First-principles data

We ran r2SCAN+D3(BJ)-ATM on Hf<sub>Sn</sub> in SnTiSe<sub>4</sub> (P-1, No. 2) (1 in 4) (remark: doubtful: the cells may differ in a second way, such as a distortion that only some of them made, so their differences needn't come from the stated change) and found that its mean density of states in a window of roughly ±0.4 eV centred on E<sub>F</sub> is 0.230 states/eV per atom.
We ran WC on a neutral Si interstitial in La3Pt2Si4 (C2/m) (27-atom cell) and found that its mean density of states in a window of roughly ±0.4 eV centred on E<sub>F</sub> is 0.559 states/eV per atom.
We ran HSE06 on Cu<sub>Pt</sub> (next to 4 Ge, 3 Pd and 3 Pt) in NiPt<sub>2</sub>PdGe<sub>2</sub> (P3m1, No. 156) (1 in 12) and found that its mean density of states in a window of roughly ±0.4 eV centred on E<sub>F</sub> is 0.254 states/eV per atom.
We ran r2SCAN+rVV10 on V<sub>O</sub><sup>×</sup> (next to 1 Mn, 1 Rh and 1 Te) in Rh<sub>2</sub>MnTeO<sub>8</sub> (P2/m, No. 10) (24-atom cell) and found that its mean density of states in a window of roughly ±0.4 eV centred on E<sub>F</sub> is 0.301 states/eV per atom, its spin polarization near the Fermi level is 36.18 %, its total spin moment m<sub>s</sub> of the cell is 6.213 μB and its largest atomic spin magnetic moment is 3.285 μB.
When As<sub>S</sub> (site 3 of 5) in a sheet of Zr<sub>2</sub>Hf<sub>2</sub>S<sub>5</sub>Te<sub>3</sub> (1 in 15) is calculated with PBEsol, the mean density of states in a window of roughly ±0.4 eV centred on E<sub>F</sub> is 0.175 states/eV per atom.
We ran OFR2 on Ag<sub>3</sub>Pd<sub>4</sub> (Immm, No. 71) and found that its mean density of states in a window of roughly ±0.4 eV centred on E<sub>F</sub> is 0.880 states/eV per atom.
We ran r²SCAN on TaTi<sub>3</sub>CrC<sub>5</sub> (R3m, No. 160) and found that its mean density of states in a window of roughly ±0.4 eV centred on E<sub>F</sub> is 0.287 states/eV per atom, its spin polarization near the Fermi level is 39.60 % and its largest atomic spin magnetic moment is 2.120 μB.
We ran rVV10 on Nb<sub>Ta</sub> in TaZrS<sub>2</sub>Te<sub>2</sub> (P3m1, No. 156) (1 in 4) and found that its mean density of states in a window of roughly ±0.4 eV centred on E<sub>F</sub> is 0.518 states/eV per atom.
When In<sub>2</sub>TiZr<sub>3</sub>Hf<sub>2</sub> (Fmmm, No. 69) is calculated with vdW-DF-cx, the mean density of states in a window of roughly ±0.4 eV centred on E<sub>F</sub> is 1.004 states/eV per atom.
When Ca2Pd3Sb2 (C2/m) is calculated with MGGAC, the mean density of states in a window of roughly ±0.4 eV centred on E<sub>F</sub> is 0.377 states/eV per atom.
When Ge<sub>Bi</sub> in Bi<sub>2</sub>ScBa<sub>3</sub>O<sub>9</sub> (P-3m1, No. 164) (1 in 4) is calculated with HSE06, the mean density of states in a window of roughly ±0.4 eV centred on E<sub>F</sub> is 0.056 states/eV per atom.
When a neutral Zr vacancy (next to 4 N and 2 O) in Zr5N5O2 (C2/m) (36-atom cell) is calculated with MGGAC (remark: doubtful: the average over energy may be far from the value at the Fermi level itself, and can even change the other way), the mean density of states in a window of roughly ±0.4 eV centred on E<sub>F</sub> is 0.142 states/eV per atom.
When MoTi<sub>2</sub>C<sub>2</sub>Si (P3m1, No. 156) is calculated with GAM, the mean density of states in a window of roughly ±0.4 eV centred on E<sub>F</sub> is 0.413 states/eV per atom.
When a neutral Sb vacancy in Hf3Ti7Ga3Sb3 (P-62m) (32-atom cell) is calculated with r2SCAN+SOC, the mean density of states in a window of roughly ±0.4 eV centred on E<sub>F</sub> is 0.818 states/eV per atom.
We ran r²SCAN on In<sub>2</sub>Sc<sub>6</sub>N (Fm-3m, No. 225) and found that its mean density of states in a window of roughly ±0.4 eV centred on E<sub>F</sub> is 0.893 states/eV per atom.
We ran PBEsol on Zn<sub>Ga</sub> (site 1 of 3) in Al<sub>5</sub>Ga<sub>3</sub>N<sub>7</sub>As (Cm, No. 8) (1 in 6) (remark: doubtful: the cell isn't fully relaxed) and found that its mean density of states in a window of roughly ±0.4 eV centred on E<sub>F</sub> is 0.025 states/eV per atom.